* Rb3AcNb2O8 (No. 164): r2SCAN meta-GGA electron effective mass m* 0.53 m_0
* Rh2S3 (R-3c): r2SCAN meta-GGA first-order pressure coefficient of the electronic gap -1.1 meV/GPa, calculated hydrostatic deformation potential of the gap (dE_g/dlnV) 0.17 eV, calculated slope of the minimum direct gap vs. ln(V/V0) 0.35 eV, bulk modulus 153 GPa
* NaPuO2(CO3) (P63/mmc): r2SCAN meta-GGA mh (∥ ab) 26 m_0
* AgAu5Ge (No. 123): r2SCAN meta-GGA density of electronic states at εF 0.28 per eV per atom
* BaSrMgSe3 (No. 62): r2SCAN+rVV10 stiffness matrix element C44 21.5 GPa, stiffness matrix element C55 27.0 GPa, stiffness matrix element C66 24.4 GPa
* CaLa3Y3Se8 (R-3m): r2SCAN+rVV10 shear modulus 38.3 GPa, elastic modulus 96.8 GPa, Poisson's ratio 0.27, crystal density 5.51 g/cm^3, bulk modulus 68.9 GPa, universal anisotropy index A^U 1.7
* Ca5Pd6Ag (Immm): r2SCAN meta-GGA product of resistivity and electron mean free path along the least favourable axis 17.7 ×10⁻¹⁶ Ω m²
* AsSF (No. 11): r2SCAN+rVV10 energy separation between the two highest valence bands 0.67 eV
* HfTiO4 (P1): r2SCAN meta-GGA spin-orbit-corrected cohesive energy E_coh 7.21 eV per atom
* ordered InSb0.5P0.5 (No. 115): r2SCAN+rVV10 first-order pressure coefficient of the electronic gap 67.2 meV/GPa, calculated hydrostatic deformation potential of the gap (dE_g/dlnV) -3.76 eV, calculated slope of the minimum direct gap vs. ln(V/V0) -3.76 eV, bulk modulus 56.0 GPa
* Sr2Pd4Bi3As (P-4m2): r2SCAN meta-GGA magnitude of the As quadrupole coupling constant 66.4 MHz, highest zero-field quadrupole resonance frequency of the As nuclei 33.2 MHz
* LiBaCuF6 (No. 149): r2SCAN meta-GGA electric field gradient (EFG) Vzz at fluorine nuclei 11.9 ×10²¹ V/m², asymmetry parameter of the electric field gradient at F 0.10